DFT results

| Formula | Space group | Functional | Result |
|---|---|---|---|
| La2MgSi2I2 | Immm | r2SCAN+rVV10 | formation energy -1.00 eV/atom |
| Yb2TlGe2 | P4/mbm | DFT (r2SCAN) | shear modulus 29 GPa; Young's modulus 74 GPa |